First-principles data

Task: estimate the optB88-vdW result for Ta3Pd in Pm-3n.
Answer: density of states N(E) averaged over approximately E<sub>F</sub> ± 0.4 eV 1.017 states/eV per atom

Task: estimate the HISS result for a Li atom occupying a Mg lattice site in MgLaNi<sub>2</sub>P<sub>2</sub> in P-3m1 (1 out of 4).
Answer: density of states N(E) averaged over approximately E<sub>F</sub> ± 0.4 eV 0.298 states/eV per atom

Q: What does HSE06 hybrid DFT give for Y<sub>7</sub>Sc<sub>7</sub>Te<sub>2</sub>Se<sub>12</sub> in P1 (short dopant–dopant distance)?
A: The density of states N(E) averaged over approximately E<sub>F</sub> ± 0.4 eV is 0.469 states/eV per atom.

Q: What does WC give for Ni3Sn-type Ni<sub>3</sub>In?
A: The density of states N(E) averaged over approximately E<sub>F</sub> ± 0.4 eV is 1.292 states/eV per atom, the spin polarization P close to the Fermi level is -7.89 % and the maximum local spin moment is 0.080 μ_B.

Q: What does optB88-vdW give for a neutral Ge vacancy defect (9-fold site) in Hf<sub>2</sub>TiNi<sub>4</sub>Ge<sub>4</sub> in Immm (supercell of 33 atoms)?
A: The density of states N(E) averaged over approximately E<sub>F</sub> ± 0.4 eV is 0.469 states/eV per atom.

Q: What does r2SCAN meta-GGA give for Na substituting for Ca in CaAuIn2 in Cmcm (1 in 8)?
A: The density of states N(E) averaged over approximately E<sub>F</sub> ± 0.4 eV is 0.311 states/eV per atom.

Q: What does PBEsol+SOC give for a neutral Fe vacancy defect in FeAl<sub>5</sub> in I4/mcm (supercell of 24 atoms)?
A: The density of states N(E) averaged over approximately E<sub>F</sub> ± 0.4 eV is 0.503 states/eV per atom.

Q: What does r2SCAN+D3(BJ) give for neutral C at an interstitial site in Au<sub>6</sub>Cu in P4/mmm (supercell of 28 atoms)?
A: The density of states N(E) averaged over approximately E<sub>F</sub> ± 0.4 eV is 0.276 states/eV per atom.

Q: What does HSE06 hybrid DFT give for a neutral Rh vacancy defect in PdRh<sub>2</sub>Se<sub>4</sub> in I4<sub>1</sub>/amd (supercell of 28 atoms)?
A: The density of states N(E) averaged over approximately E<sub>F</sub> ± 0.4 eV is 0.414 states/eV per atom.

Q: What does r2SCAN meta-GGA give for V<sub>3</sub>Mo<sub>2</sub>Ru in P4/mmm?
A: The density of states N(E) averaged over approximately E<sub>F</sub> ± 0.4 eV is 0.649 states/eV per atom.

Task: estimate the r2SCAN meta-GGA result for Co substituting for Fe in WFe4Zn in F-43m (1 in 16).
Answer: density of states N(E) averaged over approximately E<sub>F</sub> ± 0.4 eV 0.603 states/eV per atom, spin polarization P close to the Fermi level 13.83 %, total spin magnetic moment of the cell 31.44 μ_B and maximum local spin moment 2.474 μ_B

Q: What does AM05 give for a neutral Ir vacancy defect in Sc<sub>2</sub>IrNi<sub>3</sub> in R-3m (supercell of 24 atoms)?
A: The density of states N(E) averaged over approximately E<sub>F</sub> ± 0.4 eV is 0.912 states/eV per atom.

Task: estimate the r2SCAN+rVV10 result for neutral In on the Co site in CoCuIn<sub>2</sub> in P6/mmm (supercell of 36 atoms).
Answer: density of states N(E) averaged over approximately E<sub>F</sub> ± 0.4 eV 0.375 states/eV per atom, spin polarization P close to the Fermi level -22.21 %, total spin magnetic moment of the cell 11.07 μ_B and maximum local spin moment 1.589 μ_B

Task: estimate the optB88-vdW result for a Na atom occupying a Ca lattice site in Ca<sub>2</sub>PdAu in P4/mmm (1 out of 16).
Answer: density of states N(E) averaged over approximately E<sub>F</sub> ± 0.4 eV 0.416 states/eV per atom

Task: estimate the r2SCAN+rVV10 result for VFe<sub>2</sub>Ni in P4/mmm (remark: doubtful).
Answer: density of states N(E) averaged over approximately E<sub>F</sub> ± 0.4 eV 0.578 states/eV per atom, spin polarization P close to the Fermi level -84.32 % and maximum local spin moment 2.440 μ_B

Task: estimate the rev-vdW-DF2 result for Pb substituting for Al (10-fold site) in Hf2TiRh2NiAl3 in Amm2 (1 in 9).
Answer: density of states N(E) averaged over approximately E<sub>F</sub> ± 0.4 eV 0.497 states/eV per atom

Task: estimate the HISS result for a neutral Al vacancy defect in Fe<sub>7</sub>Al<sub>2</sub> in P-3m1 (supercell of 36 atoms).
Answer: density of states N(E) averaged over approximately E<sub>F</sub> ± 0.4 eV 0.268 states/eV per atom, spin polarization P close to the Fermi level -10.04 %, total spin magnetic moment of the cell 75.48 μ_B and maximum local spin moment 3.162 μ_B

Task: estimate the r2SCAN meta-GGA result for a neutral Ir vacancy (site 1 of 3) in Ta3Ir5 in Cmmm (32-atom cell).
Answer: density of states N(E) averaged over approximately E<sub>F</sub> ± 0.4 eV 0.618 states/eV per atom

Task: estimate the TM result for Mn substituting for Ta in TaIrSi in Pnma (1 in 8).
Answer: density of states N(E) averaged over approximately E<sub>F</sub> ± 0.4 eV 0.399 states/eV per atom, spin polarization P close to the Fermi level 8.46 %, total spin magnetic moment of the cell 2.904 μ_B and maximum local spin moment 3.315 μ_B

Task: estimate the r2SCAN-L result for IrSnSe<sub>4</sub> in C2/m.
Answer: density of states N(E) averaged over approximately E<sub>F</sub> ± 0.4 eV 0.619 states/eV per atom

Q: What does DFT (PBEsol) give for a Ta atom occupying a vanadium lattice site in AlB2-type VB<sub>2</sub> (1 out of 8)?
A: The density of states N(E) averaged over approximately E<sub>F</sub> ± 0.4 eV is 0.393 states/eV per atom.

Task: estimate the DFT (PBEsol) result for Nb2Rh3Ni3 in Pmmm.
Answer: density of states N(E) averaged over approximately E<sub>F</sub> ± 0.4 eV 0.624 states/eV per atom

Task: estimate the MS-B86bl result for a neutral Ba vacancy defect in BaPtAl<sub>2</sub> in Cmcm (supercell of 32 atoms).
Answer: density of states N(E) averaged over approximately E<sub>F</sub> ± 0.4 eV 0.490 states/eV per atom

Q: What does HISS give for neutral C at an interstitial site in Ti<sub>3</sub>W<sub>5</sub> in C2/m (supercell of 24 atoms)?
A: The density of states N(E) averaged over approximately E<sub>F</sub> ± 0.4 eV is 0.575 states/eV per atom.

Task: estimate the HSE06 hybrid DFT result for neutral Te on the Sn site (site 1 of 3) in AuSn<sub>3</sub>Te<sub>4</sub> in R3m (supercell of 32 atoms).
Answer: density of states N(E) averaged over approximately E<sub>F</sub> ± 0.4 eV 0.272 states/eV per atom

Q: What does TM give for In<sub>2</sub>BiSbO<sub>4</sub> in P2/m (remark: doubtful)?
A: The density of states N(E) averaged over approximately E<sub>F</sub> ± 0.4 eV is 0.174 states/eV per atom.

Q: What does r2SCAN meta-GGA give for MoPd<sub>12</sub>Sn<sub>3</sub> in P4/mmm?
A: The density of states N(E) averaged over approximately E<sub>F</sub> ± 0.4 eV is 0.418 states/eV per atom, the spin polarization P close to the Fermi level is 28.50 % and the maximum local spin moment is 1.141 μ_B.

Task: estimate the DFT (PBEsol) result for a neutral Si vacancy defect (site 6 of 12) in GeSi<sub>12</sub>C<sub>3</sub> in P1 (supercell of 32 atoms) (remark: doubtful: it relaxed to a cell whose proportions differ from the given one's by over 8%).
Answer: density of states N(E) averaged over approximately E<sub>F</sub> ± 0.4 eV 0.154 states/eV per atom

Q: What does DFT-LDA give for InGa<sub>3</sub>N<sub>2</sub>As<sub>2</sub> in Pm?
A: The density of states N(E) averaged over approximately E<sub>F</sub> ± 0.4 eV is 0.109 states/eV per atom.

Q: What does r2SCAN meta-GGA give for an Al atom occupying a Ge lattice site in La<sub>2</sub>Ni<sub>2</sub>GeAs in P-6m2 (1 out of 4)?
A: The density of states N(E) averaged over approximately E<sub>F</sub> ± 0.4 eV is 0.674 states/eV per atom.

Q: What does r2SCAN meta-GGA give for a neutral Co vacancy defect (site 2 of 2) in Co<sub>4</sub>PtAl<sub>5</sub> in P4/mmm (supercell of 40 atoms)?
A: The density of states N(E) averaged over approximately E<sub>F</sub> ± 0.4 eV is 0.376 states/eV per atom.

Q: What does HSE06 hybrid DFT give for a neutral Ge vacancy defect in LaZrGe in I4/mmm (supercell of 30 atoms)?
A: The density of states N(E) averaged over approximately E<sub>F</sub> ± 0.4 eV is 1.085 states/eV per atom.